DFT results

Calculations on interstitial H next to interstitial H in ZrSiO4 in I41/amd (charge +1, spin 1/2, about C1 symmetry, nucleus: Zr with 8 O at 2.16 to 2.49 Å, with the most spin) with r²SCAN on HSE06 geometries (remark: hardly checked against measurements for such a metal; this charge is never the stable one; the orbital term is left out, and may be large; the isotropic part lacks core polarization; in a test radical the isotropic part was over 25% off the all-electron value) yield a b(⁹¹Zr) (axial hf coupling, A∥ = a + 2b) of 21.4 MHz.
Calculations on a surface Si atom (bonded to 3 Si, and to Ru of the adsorbate; 4.4 Å below the adsorbate-free surface's top heavy atom) beside reacted RuO4 (split into ORu (on Si) and 3 × O (on Si)) on Si(100)(2×1) with 0.5 ML NH2 and 0.5 ML H paired on each dimer, with NH2 confined to one side of the row (surface coverage 0.85 nm⁻²) with HSE06 ΔSCF on r²SCAN+rVV10 geometries (remark: its lab check passed, but had no case like this; other products may be lower) yield an EB(Si 2p3/2) (adsorbate-free surface E_vac = 0, calibrated to one experimental line) of 103.42 eV and a Si 2p3/2 BE shift from the substrate signal of 0.07 eV.
Calculations on a Ca(Al) center in tetragonal ordered Ga0.5Al0.5Sb in P-4m2, #115 (chemically ordered alloy) with hybrid DFT (HSE06) yield a r_min(Ca–Sb), charge state q = 0 of 2.92 Å, a Δr(Ca) from the lattice site, q = 0 of 2.23 Å, a r_min(Ca–Sb), charge state q = -1 of 2.92 Å and a Δr(Ca) from the lattice site, q = -1 of 2.26 Å.
With PBEsol on HSE06 geometries, we obtain for the O(N)-B(Al) complex in wurtzite aluminium nitride in P6_3mc, #186 (charge 0, spin 1/2, about Cs symmetry, nucleus: O with 3 Al at 1.82 to 1.83 Å, part of the defect, 2.96 Å from the atom with the most spin) a ¹⁷O isotropic hyperfine coupling constant of 0.07 MHz, a uniaxial hyperfine constant b of the oxygen-17 nucleus (A∥ = a + 2b) of -0.20 MHz, an e²qQ/h for ¹⁷O of 3.07 MHz and a spin-up minus spin-down electron count in the atom's Voronoi cell of 0.002 electrons.
Calculations on the band of the up-and-down vibration of H bonded to three Rh (one mode per cell) at the reacting site before the step OMe* + H* → MeOH (earlier: MeOH dissociates at a bond to H) on bare Rh(111) (1.0 nm² cell) with r²SCAN+rVV10 yield a contribution of the assigned motion to the band of 77 %.
Calculations on Si on Zr's site next to Ta on Zr's site in monoclinic ZrO2 in P21/c (charge 0, spin 1/2, about C1 symmetry, nucleus: O with 1 Si at 1.67 Å and 2 Zr at 2.12 to 2.20 Å, 1.67 Å from the atom with the most spin) with hybrid DFT (HSE06) (remark: this charge is never the stable one) yield a p contribution to the site's PAW-sphere spin magnetisation of 0.041 electrons.
Calculations on the reaction O(surface) + 1/2 S2(g) → S(surface) + 1/2 O2(g) on initially bare MgO(100) after replacing 8.5 O per nm² with S (cell area 1.41 nm²) with HSE06//r²SCAN+rVV10 (remark: not checked against measurements; a rebuilt layer, which a real surface needn't reach) yield a mean ΔE_rxn from zero up to this coverage of 2.34 eV.
Calculations on an O atom (bonded to 4 In; 3.96 Å from the defect) at an O vacancy (charge 0; the missing O was bonded to 4 In; nearest metals In at 1.7 Å, In at 2.0 Å, In at 2.3 Å, In at 2.7 Å and In at 3.4 Å) in non-crystalline In2O3 with LAK on r²SCAN geometries (remark: such values missed their lab check; a learned potential made the glass) yield a ¹⁷O quadrupolar coupling constant C_Q of -2.49 MHz.